Simulation summary

amorphous Al2O3 with 7.2 OH per nm², reaction O-H* + Hf(NMe2)4 → O-Hf(NMe2)3* + HNMe2 (Hf(NMe2)4 = tetrakis(dimethylamido)hafnium) at a full inhibitor layer of (dimethylamino)trimethylsilane (bound by SiMe3(NMe2) + H* → SiC3H9* + C2H7N; 2.7 per nm²), 1.11 nm² cell, gas at 10 Pa by transition-state theory on rev-vdW-DF2//r2SCAN+rVV10 (remark: not checked against measurements; one patch of a glass that a learned potential made; the slab has a lower form; with estimated vibrations) => Arrhenius activation energy of the reaction from the adsorbed state (250 °C) 2.03 eV, log10 of the rate constant of the reaction from the adsorbed state in s⁻¹ (250 °C) -9.7, log10 of the reverse rate constant in s⁻¹ (250 °C) 9.0, log10 of the reaction probability per collision (250 °C) -23.3
OH-terminated amorphous SiO2 (4.1 OH nm⁻²), reaction Mo(CO)6 → Mo(CO)5* + CO at a full inhibitor layer of benzotriazole (bound by benzotriazole + OH* → C6H4N3* + H2O; 2.1 per nm²), less one molecule per cell,, 1.45 nm² surface unit cell, gas-phase pressure of 10 Pa by transition-state theory on r2SCAN+rVV10 (remark: not checked against measurements; one patch of a glass that a learned potential made; the reference layer relaxed to a lower form; the slab has a lower form; with estimated vibrations) => Arrhenius activation energy of the reaction from the adsorbed state (250 °C) 1.29 eV, log10 of the prefactor of the reaction from the adsorbed state in s⁻¹ (250 °C) 12.9, log10 of the rate constant of the reaction from the adsorbed state in s⁻¹ (250 °C) 0.5, log10 of the reverse rate constant in s⁻¹ (250 °C) 6.5, Arrhenius activation energy of desorption of the gaseous product (250 °C) 0.18 eV, log10 of the prefactor of desorption of the gaseous product in s⁻¹ (250 °C) 13.5
amorphous Si3N4 with 4.3×10¹⁴ cm⁻² NH2 and 4.3×10¹⁴ cm⁻² NH, reaction Ru(chd)(CO)3 → Ru(chd)(CO)2* + CO (Ru(chd)(CO)3 = tricarbonyl(1,3-cyclohexadiene)ruthenium) at a full inhibitor layer of butanal (bound by butanal → C4H8O*; 0.9 per nm²), 1.16 nm² surface unit cell, gas-phase pressure of 10 Pa by transition-state theory on rev-vdW-DF2//r2SCAN+rVV10 (remark: not checked against measurements; an unconfirmed saddle; its edge-sharing tetrahedra may be unusually reactive; one patch of a glass that a learned potential made; the slab has a lower form; with estimated vibrations) => Arrhenius activation energy of the reaction from the adsorbed state (250 °C) 1.52 eV, log10 of the rate constant of the reaction from the adsorbed state in s⁻¹ (250 °C) -1.5, log10 of the reverse rate constant in s⁻¹ (250 °C) 6.4, log10 of the reaction probability per collision (250 °C) -14.0
amorphous HfO2 with a surface F density of 6.7 nm⁻², reaction F* + BuSH → SBu* + HF (BuSH = butanethiol), 1.19 nm² surface unit cell, gas-phase pressure of 10 Pa by transition-state theory on HSE06-D3(BJ)//r2SCAN+rVV10 (remark: r2SCAN+rVV10 missed its lab check on sticking probabilities; includes a rearrangement of the surface; one patch of a glass that a learned potential made; the slab has a lower form) => Arrhenius activation energy of the reaction from the adsorbed state (250 °C) 1.41 eV, log10 of the rate constant of the reaction from the adsorbed state in s⁻¹ (250 °C) -0.9
clean (110) surface of tungsten, reaction HfCl4 → HfCl3* + Cl* at a full inhibitor layer of butanoic acid (bound by nPrCOOH → C4H7O* + O* + ½ H2; 4.0 per nm²), 1.48 nm² surface unit cell, gas-phase pressure of 10 Pa by transition-state theory on optB88-vdW//r2SCAN+rVV10 (remark: not checked against measurements; a lower path may exist; from a constrained structure, not a true saddle; the inhibitors move aside, over an unknown barrier; the top may be a constrained point on the way into the layer; with estimated vibrations) => Arrhenius activation energy of the reaction from the adsorbed state (250 °C) 0.42 eV, log10 of the rate constant of the reaction from the adsorbed state in s⁻¹ (250 °C) 9.3, log10 of the reverse rate constant in s⁻¹ (250 °C) 11.6, log10 of the forward rate per site in s⁻¹, ignoring the reverse reaction (250 °C) 4.1
clean (0001) surface of ruthenium, reaction SiH2(NEt2)2 → SiH(NEt2)2* + H* (SiH2(NEt2)2 = bis(diethylamino)silane) at a full inhibitor layer of (dimethylamino)trimethylsilane (bound by SiMe3(NMe2) → SiC5H14N* + ½ H2; 1.9 per nm²), less one molecule per cell,, 1.57 nm² surface unit cell, gas-phase pressure of 10 Pa by transition-state theory on r2SCAN+rVV10 (remark: not checked against measurements; the inhibitors move aside, over an unknown barrier; with estimated vibrations) => Arrhenius activation energy of the reaction from the adsorbed state (250 °C) 0.04 eV, log10 of the prefactor of the reaction from the adsorbed state in s⁻¹ (250 °C) 13.1, log10 of the rate constant of the reaction from the adsorbed state in s⁻¹ (250 °C) 12.7, log10 of the reverse rate constant in s⁻¹ (250 °C) 11.9, log10 of the reaction probability per collision (250 °C) 0.0